| Formula | Symmetry | Case | Method | Remark | Result |
|---|---|---|---|---|---|
| amorphous indium gallium zinc oxide with an atomic ratio of In:Ga:Zn = 2:1:1 | - | Zn atom (bonded to 3 O; to 4 O without the defect; 1.71 Å from the defect) at an O vacancy (charge 0; the missing O was bonded to 3 In and 1 Zn; nearest metals Zn at 1.7 Å, In at 1.8 Å, In at 2.2 Å, In at 2.6 Å and Zn at 3.5 Å) | LAK on r2SCAN geometries | such values missed their lab check; a learned potential made the glass; the sign means little, as η is near 1 | ⁶⁷Zn quadrupole coupling constant (C_Q) 16.3 MHz |
| amorphous Al2O3 surface at a coverage of 7.2 OH per nm² | - | surface Al atom (bonded to 5 O, and to Br of the adsorbate; 2.0 Å below the adsorbate-free surface's top heavy atom) beside intact adsorbed HfBr4, θ = 0.90 nm⁻² | PBEsol ΔSCF on r2SCAN+rVV10 geometries | its lab check passed, but had no case like this; one small patch, and a learned potential made the glass; the surface is metastable, as it has a lower form; a bond of the surface opens | binding energy offset of the aluminum 2p3/2 photoemission peak from the substrate's own peak 0.46 eV |
| hexagonal Si2V | P6_222 | Si_i, most stable open-site configuration found, dumbbells excluded | PBEsol + dilute-defect thermodynamics | not checked against measurements | Arrhenius formation energy at 300 °C at exact stoichiometry 4.64 eV; apparent activation energy of defect formation at 300 °C for a 0.2 at.% Si excess 3.59 eV; apparent activation energy of defect formation at 300 °C for a 0.2 at.% V excess 5.34 eV |
| hydrogenated amorphous silicon carbonitride (a-SiCN:H, 39 at.% H, Si36N22C28H54 cell) | - | reaction Si-N + NH3 → Si-NH2 + H-N of one molecule with one Si-N bond, at one 1.77 Å bond picked as typical, with the attacked Si bonded to 1 N and 3 C, and the leaving N to 3 Si at angles of 113° and 119° to the bond, before the molecule comes | r2SCAN+rVV10 | the glass is a bond-switching model | q_Bader(attacked Si) 2.87 e; leaving N Bader charge -2.33 e |